Simulation summary

## Ca2Ni2Al (Immm, No. 71)
r2SCAN results
ΔE_f: -0.29 eV/atom

## Tl2ZnF4 (I4/mmm, No. 139), (001)-plane biaxial strain: -2%
PBEsol results
strong-absorption onset (α = 10 μm⁻¹): 3.637 eV
reflectivity at 589 nm: 12.69 %
index of refraction at 589 nm: 2.107
extinction coefficient κ (λ = 589 nm): 0.000
index of refraction at 193 nm: 2.022
extinction coefficient κ (λ = 193 nm): 1.076

## Ce2TiO6 (P-3m1, No. 164)
optB86b-vdW results
remark: doubtful: it includes the strain energy of another functional's geometry
ΔE_f: -3.41 eV/atom

## Li2ReI6 (P-31m)
rVV10 results
remark: not the ground state; without LO-TO splitting
highest optical phonon frequency at Γ: 230 cm^-1

## BaCaN4 (C2, No. 5), sheared by +1.5% between the [001] and [010] axes
PET-MAD-S 1.6 (machine-learned potential) results
E_strained − E_unstrained: 0.422 meV/atom
shear stress: 0.526 GPa

## AuCuFe2O4 (P-6m2), +2.4% biaxial strain in the (0001) plane
SCAN+rVV10 results
theoretical bandgap energy: 0.00 eV

## K3AlF6 (Fm-3m, No. 225), starting from the Immm structure
HSE06 results
theoretical bandgap energy: 8.55 eV

## Ag3Ni3Al (R3m, No. 160)
EAM (force field) results
bulk elastic modulus: 115 GPa

## Li2LaSbTe3S (Pm, No. 6)
HSE06 results
theoretical bandgap energy: 1.39 eV

## La4ZnCd2HgSi4 (C2, No. 5), external pressure of 1.5 GPa
BLYP results
DOS near E_F (about ±0.4 eV): 0.628 states/eV per atom

## ZrNH (P4222)
OFR2 results
ΔE_f: -1.07 eV/atom

## Mg2ZrSnN4 (P2/m, No. 10)
r2SCAN results
calculated density: 5.756 g/cm^3
mean nearest-neighbour (NN) spacing: 2.223 Å
unit cell dimension a: 5.499 Å
unit-cell parameter b: 3.191 Å
c lattice constant: 5.502 Å
angle β between the conventional lattice vectors a and c: 109.9 °

## Rb4HgP2 (R-3m, No. 166)
PET-OMAD-S (machine-learned potential) results
ΔE_f: -0.35 eV/atom

## Sr2TaZrO6 (R-3, No. 148)
r2SCAN results
ΔE_f: -3.35 eV/atom

## K3NaNb4O12 (Im-3m, No. 229)
r2SCAN results
cell volume per atom: 12.6 Å³/atom

## SnBiSe3 (R-3, No. 148), (0001)-plane biaxial strain: +0.8%
r²SCANh results
theoretical bandgap energy: 0.74 eV